{"formula": "CrB-type VB", "sg": "Cmcm", "experimental value": "density 5.6 g/cm³ (orthorhombic, theoretical density)", "xc": "r2SCAN", "volumetric mass density [g/cc]": 5.72, "energy relative to competing phases [meV per atom]": -56, "E_coh [eV atom⁻¹]": 6.35, "N(E_F) [per eV per atom]": 0.28}
{"formula": "chalcopyrite silver indium diselenide", "sg": "I4̄2d", "experimental value": "density 5.81 g/cm³ (chalcopyrite, X-ray), cohesive energy 3.122 eV per atom (mass spectrometry)", "xc": "r²SCAN+rVV10", "volumetric mass density [g/cc]": 5.72, "energy relative to competing phases [meV per atom]": -18, "E_coh [eV atom⁻¹]": 3.30}
{"formula": "Sc₃Mg₂Hf₂Al₁₃", "sg": "P4mm", "xc": "r2SCAN", "volumetric mass density [g/cc]": 4.23, "E_coh [eV atom⁻¹]": 4.15, "N(E_F) [per eV per atom]": 0.331}
{"formula": "TbIrSb", "sg": "F4̄3m", "xc": "r2SCAN", "volumetric mass density [g/cc]": 11.19, "energy relative to competing phases [meV per atom]": 79, "N(E_F) [per eV per atom]": 0.91}